DFT results

Compound & Symmetry & System & Method & Remark & Result \\
\hline
(11$\bar{2}$0) trigonal ordered CdSe$_{0.5}$Te$_{0.5}$ surface & P3m1 & film thickness 8.9 Å & r²SCAN & - & EA 3.9 eV \\
orthorhombic ordered Sn$_{0.25}$Ge$_{0.25}$Si$_{0.5}$O$_{2}$ & Pmmm & - & MS2 & doubtful: it includes the strain energy of another functional's geometry & E$_{f}$ -2.0 eV/atom \\
RbKLa2Te4 & C2/m & - & GGA-PBE & - & incompressibility 24 GPa \\
monoclinic PtNiCo$_{2}$Si$_{8}$ & P2/m & - & GGA-PBE & - & E$_{f}$ -0.4 eV/atom \\
orthorhombic NiPdGe$_{2}$ & Pmn2$_{1}$ & - & GGA-PBE & - & unit-cell edge length a 3.567 Å; b-axis lattice constant 5.618 Å; lattice parameter c 6.085 Å; crystallographic density D$_{x}$ 8.454 g/cm³; mean distance to the closest neighbouring atom 2.438 Å; minimum distance between any two atoms 2.428 Å \\
trigonal ordered VSnS$_{3}$Te$_{0.5}$Se$_{0.5}$ & P3m1 & - & r²SCAN & - & net magnetic moment μ 0.2 μB per atom \\
monoclinic ordered ZnS$_{0.8}$Te$_{0.2}$ & Cm & Se$_{\mathrm{S}}$ (site 2 of 4), 1 of 12 replaced & PET-OMat-S (machine-learned potential) & - & ΔE$_{sub}$ 0.2 eV \\
monoclinic SnSSe & C2/m & atomically thin sheet, 1-layer-thick film & LDA+SOC & - & theoretical lowest direct band-gap energy E$_{dir}$ 0.790 eV \\
(11$\bar{2}$0) hexagonal aluminum monoxycarbide surface & P$\bar{6}$m2 & film thickness 8.6 Å & HSE06@PBE & - & EA 2.4 eV \\
HfO2 & Pca21 & (100) surface, 7.9 Å film & HSE03 & - & ionization energy 8.0 eV \\
1T-platinum ditelluride & - & neutral H$_{\mathrm{i}}$, 27-atom supercell, Te-rich conditions & PBE+D3(BJ) & - & formation energy 0.9 eV \\
Zr2AlN3 & I4/mmm & (001) surface, 13.3 Å film & GGA-PBEsol & - & surface energy 1.8 J/m^2 \\